* Y₄PtCu₃ (space group Pmm2): PBEsol θ_D^el 224.8 K